DFT results

Within r²SCAN, Na2S (sodium monosulfide) (P6_3/mmc, no. 194) is found to have a density of 2.15 g/cm³, an energy above competing phases of 97 meV/atom and a cohesive energy of 2.88 eV/atom. As measured, Na2S (Fm-3m) has a density of 1.86 g/cm³ (298 K) and a cohesive energy of 2.94 eV per atom (heats of formation).

Within r²SCAN, HfAl4C4 (P-3m1) is found to have a density of 5.28 g/cm³, an energy above competing phases of 15 meV/atom, a cohesive energy of 6.09 eV/atom and a states at Fermi level of 0.03 per eV per atom.

AgInTe2 (I-42d) was studied in r²SCAN+rVV10, where its density equals 5.93 g/cm³, its energy above competing phases equals -20 meV/atom and its cohesive energy equals 3.03 eV/atom. Measurements on AgInTe2 (I-42d) find a density of 6.12 g/cm³ (chalcopyrite, X-ray) and a cohesive energy of 2.68 eV per atom (mass spectrometry).

Within r²SCAN+rVV10, Bi10 Se3 (R-3m, no. 166) is found to have a density of 9.02 g/cm³, an energy above competing phases of 8 meV/atom, a cohesive energy of 2.72 eV/atom and a states at Fermi level of 0.07 per eV per atom.

calcite-type aluminium orthoborate was studied in r²SCAN, where its density equals 3.61 g/cm³, its energy above competing phases equals 2 meV/atom and its cohesive energy equals 6.60 eV/atom.

Al1 Nb1 Zn2 (P4/mmm, no. 123) was studied in r²SCAN, where its density equals 6.93 g/cm³, its energy above competing phases equals -26 meV/atom, its cohesive energy equals 3.57 eV/atom and its states at Fermi level equals 0.21 per eV per atom.

Within r²SCAN+U, spinel cobalt rhodium oxide is found to have a density of 7.04 g/cm³ and an energy above competing phases of -44 meV/atom.

Cr1 P2 Se6 (R3, no. 146) was studied in r²SCAN+rVV10, where its density equals 4.47 g/cm³, its energy above competing phases equals 22 meV/atom, its cohesive energy equals 3.29 eV/atom and its states at Fermi level equals 0.47 per eV per atom.

Be1 Cu2 Sn1 Te4 (I-4, no. 82) was studied in r²SCAN, where its density equals 5.83 g/cm³ and its energy above competing phases equals 14 meV/atom.

Within r²SCAN+rVV10, Ga1 Hg2 Li1 S4 (I-4, no. 82) is found to have a density of 5.64 g/cm³, an energy above competing phases of 21 meV/atom and a cohesive energy of 3.00 eV/atom.

Within r²SCAN+U, CaV2O5 (Pmmn) is found to have a density of 3.69 g/cm³ and an energy above competing phases of -16 meV/atom.

delafossite AgScO2 (R-3m, no. 166) was studied in r²SCAN+rVV10, where its density equals 5.63 g/cm³, its energy above competing phases equals -24 meV/atom and its cohesive energy equals 5.80 eV/atom.